## rhombohedral LaAlO3, bromine atom occupying an oxygen lattice site (Br_O)
HSE06 hybrid DFT results
remark: this charge state isn't settled
shortest Br–Al separation, defect charge +1: 2.28 Å
magnitude of the Br displacement from its lattice site for defect charge +1: 0.13 Å
shortest Br–Al separation, defect charge -1: 2.26 Å
magnitude of the Br displacement from its lattice site for defect charge -1: 0.18 Å

## YAl3N4 (Cm), bromine atom occupying a nitrogen lattice site (Br_N), chemically ordered alloy, 2a site, 4 Al neighbors, mean bond length 2.02 Å
r2SCAN meta-GGA results
remark: this charge state isn't settled
shortest Br–Al separation, defect charge 0: 2.63 Å
magnitude of the Br displacement from its lattice site for defect charge 0: 0.08 Å